Compound & Space group & System & Functional & Remark & Result & observed \\
\hline
Ge$_{2}$HfSiN$_{4}$O$_{2}$ & P1, No. 1 & uniaxial ε_[010] = +2%, ε$_{⊥}$ = 0 & DFT (PBEsol) & - & hole effective mass m$_{h}$* harmonically averaged over directions 2.564 m_0 & - \\
CSiO4 & F-43m & - & PBEsol+U & doubtful & hole effective mass m$_{h}$* harmonically averaged over directions 1.422 m_0 & - \\
W$_{2}$SSe$_{3}$ & - & 2D sheet, +1% in-plane uniaxial strain perpendicular to the shortest lattice vector & SCAN & - & hole effective mass m$_{h}$* harmonically averaged over directions 0.387 m_0; energy relative to the unstrained structure 1.188 meV per atom; uniaxial stress (tension positive) 1.285 N/m & - \\
MgZrTa$_{2}$O$_{8}$ & Cm, No. 8 & biaxial ε$_{∥}$ = +1%, (001) plane & DFT (PBE) & doubtful & hole effective mass m$_{h}$* harmonically averaged over directions 1.408 m_0 & - \\
zinc silicon nitride & P3m1, No. 156 & - & DFT (PBE) & - & hole effective mass m$_{h}$* harmonically averaged over directions 0.589 m_0; Voigt–Reuss–Hill shear modulus 91.44 GPa; aggregate Young's modulus Y (VRH) 231.9 GPa; single-crystal elastic constant C11 299.4 GPa; single-crystal elastic constant C12 113.2 GPa & - \\
InGaSSe & R3m & +3% uniaxial strain along [11-20] & r2SCAN+rVV10 & - & hole effective mass m$_{h}$* harmonically averaged over directions 0.287 m_0 & - \\
Sr$_{2}$HfTiO$_{6}$ & C2/m, No. 12 & cell parameters taken from Sr$_{2}$HfSnO$_{6}$ & DFT (PBEsol) & doubtful & hole effective mass m$_{h}$* harmonically averaged over directions 1.680 m_0 & - \\
KNaH$_{2}$Te$_{2}$ & Pm, No. 6 & uniaxial strain ∥ [010]: +2.4% & WC & - & hole effective mass m$_{h}$* harmonically averaged over directions 0.545 m_0; energy relative to the unstrained structure 0.404 meV per atom; σ (uniaxial, tension positive) 0.135 GPa & - \\
Li$_{2}$CuTeS$_{3}$I & Cm, No. 8 & biaxial ε$_{∥}$ = +1%, (010) plane & DFT (PBEsol) & - & hole effective mass m$_{h}$* harmonically averaged over directions 0.752 m_0 & - \\
B1 silver(I) bromide & - & - & r2SCAN meta-GGA & - & hole effective mass m$_{h}$* harmonically averaged over directions 0.575 m_0 & hole mass 1.71 m_e (single crystal, polaron mass; one of two values from band anisotropy, cyclotron resonance) \\
antifluorite lithium telluride & - & - & DFT (PBE) & - & hole effective mass m$_{h}$* harmonically averaged over directions 0.471 m_0 & - \\
InAl$_{3}$O$_{6}$ & Cm, No. 8 & biaxial ε$_{∥}$ = -1%, (001) plane & PW91 & - & hole effective mass m$_{h}$* harmonically averaged over directions 2.696 m_0 & - \\
Be$_{2}$SbI & P3m1, No. 156 & - & PBE+D3(BJ) & doubtful: the gap is so narrow that the bands may be inverted & hole effective mass m$_{h}$* harmonically averaged over directions 0.352 m_0 & - \\
As2Te3 & - & sheet, +1.2% biaxial strain in its plane & DFT (PBE) & - & hole effective mass m$_{h}$* harmonically averaged over directions 0.417 m_0; energy relative to the unstrained structure 1.288 meV per atom; mean in-plane 2D stress (positive = tensile) 0.524 N/m & - \\
TeMoO$_{6}$ & I4/m, No. 87 & - & TPSS & doubtful & hole effective mass m$_{h}$* harmonically averaged over directions 1.709 m_0 & - \\
6H-zinc sulphide & P6$_{3}$mc, No. 186 & biaxial ε$_{∥}$ = -1.5%, (0001) plane & DFT (PBE) & - & hole effective mass m$_{h}$* harmonically averaged over directions 0.425 m_0; energy relative to the unstrained structure 4.803 meV per atom; average in-plane normal stress (+ tensile, − compressive) -2.307 GPa & unstrained ZnS (phase not stated): hole mass 0.59 m_e \\
InCu$_{7}$O$_{4}$ & C2/m, No. 12 & biaxial ε$_{∥}$ = +1.2%, (001) plane & DFT (PBE) & - & hole effective mass m$_{h}$* harmonically averaged over directions 1.395 m_0 & - \\
cubic strontium stannate & - & uniaxial strain ∥ [111]: -1% & TPSS & - & hole effective mass m$_{h}$* harmonically averaged over directions 0.996 m_0; energy relative to the unstrained structure 1.002 meV per atom; σ (uniaxial, tension positive) -2.184 GPa & - \\
BaPbSn2O6 & P4/mmm & - & DFT-LDA & doubtful & hole effective mass m$_{h}$* harmonically averaged over directions 1.380 m_0 & - \\
HfZr2O6 & Immm & at 1.5 GPa & DFT (PBEsol) & doubtful & hole effective mass m$_{h}$* harmonically averaged over directions 0.702 m_0 & - \\
YInAl$_{2}$N$_{4}$ & Cm, No. 8 & cell parameters taken from YInGa$_{2}$N$_{4}$ & r2SCAN meta-GGA & doubtful & hole effective mass m$_{h}$* harmonically averaged over directions 0.599 m_0 & - \\
Mg$_{5}$ZnO$_{6}$ & C2/m, No. 12 & uniaxial ε_[100] = -3.6%, ε$_{⊥}$ = 0 & DFT-LDA & - & hole effective mass m$_{h}$* harmonically averaged over directions 1.764 m_0; energy relative to the unstrained structure 13.17 meV per atom; σ (uniaxial, tension positive) -13.61 GPa & - \\
Ca3PbF8 & P4/mmm & +5.4% shear strain between [110] and [001] & r2SCAN meta-GGA & - & hole effective mass m$_{h}$* harmonically averaged over directions 3.120 m_0; energy relative to the unstrained structure 4.074 meV per atom; tangential stress 1.689 GPa & - \\
SrSc2HfO6 & Imm2 & +1.5% biaxial strain in the (001) plane, other dimensions held & DFT (PBEsol) & - & hole effective mass m$_{h}$* harmonically averaged over directions 1.248 m_0; energy relative to the unstrained structure 5.051 meV per atom; average in-plane normal stress (+ tensile, − compressive) 4.170 GPa & - \\
LaHfNO$_{2}$ & I2$_{1}$2$_{1}$2$_{1}$, No. 24 & - & DFT (PBEsol) & - & hole effective mass m$_{h}$* harmonically averaged over directions 1.089 m_0 & - \\
Te3MoO12 & P4/m & - & DFT (PBE) & doubtful & hole effective mass m$_{h}$* harmonically averaged over directions 1.642 m_0 & - \\
Y$_{4}$PO$_{4}$I & C2/m, No. 12 & - & r2SCAN meta-GGA & doubtful & hole effective mass m$_{h}$* harmonically averaged over directions 0.435 m_0 & - \\
Al2SeS & - & sheet & r2SCAN meta-GGA & - & hole effective mass m$_{h}$* harmonically averaged over directions 3.397 m_0; average in-plane Young's modulus of the sheet 81.53 N/m & - \\
ZrPtS$_{4}$ & P2/m, No. 10 & biaxial ε$_{∥}$ = -3%, (100) plane & PBE+rVV10L & - & hole effective mass m$_{h}$* harmonically averaged over directions 0.530 m_0 & - \\
Ga$_{5}$Al$_{3}$P$_{4}$As$_{4}$ & R3m, No. 160 & biaxial ε$_{∥}$ = +1%, (10$\bar{1}$0) plane & DFT (PBEsol) & - & hole effective mass m$_{h}$* harmonically averaged over directions 0.193 m_0; energy relative to the unstrained structure 1.990 meV per atom; average in-plane normal stress (+ tensile, − compressive) 1.551 GPa & - \\
SrAl$_{2}$HfO$_{6}$ & Imm2, No. 44 & - & DFT (PBEsol) & doubtful & hole effective mass m$_{h}$* harmonically averaged over directions 1.176 m_0 & - \\
CdGeO3 & R-3c & +2% biaxial strain in the (0001) plane & WC & - & hole effective mass m$_{h}$* harmonically averaged over directions 2.070 m_0 & - \\